Crystal & Symmetry & Case & Functional & Remark & Result \\
\hline
alpha-calcium difluoride & - & V(F)–Na(Ca) pair, charge 0, atom: Ca with 7 F at 2.27 to 2.33 Å, 2.5 Å from the defect & r2SCAN ΔSCF & such values missed their lab check, which had only other elements & E_B(Ca 2p) − E_B(Ca 2p, perfect crystal) -0.01 eV; initial-state component of the calcium 2p XPS chemical shift, referenced to the defect-free host -0.01 eV; final-state contribution to the Ca 2p core-level shift relative to the perfect crystal 0.00 eV \\
alpha-aluminum(III) oxide & R3̄c, rhombohedral & Ga(Al)–Ca(Al) pair, charge -1, atom: Ca with 6 O at 2.08 to 2.29 Å, part of the defect & r2SCAN ΔSCF & such values missed their lab check, which had only other elements & Ca 2p core-level shift with respect to Ca_Al in the -1 charge state 0.03 eV; initial-state component of the Ca 2p XPS chemical shift, referenced to calcium substituting for aluminum in the -1 charge state 0.02 eV; final-state contribution to the Ca 2p core-level shift relative to Ca on the Al site in charge state -1 0.01 eV \\
cubic Y2O3 & Ia-3 & Ca on Y's site next to F on O's site, charge 0, on the Y site with 6 O at 2.28 Å, atom: Ca with 5 O at 2.29 to 2.36 Å and 1 F at 2.43 Å, part of the defect & PBEsol ΔSCF on r2SCAN geometries & such values missed their lab check, which had only other elements & Ca 2p core-level shift with respect to Ca_Y in the -1 charge state 0.47 eV \\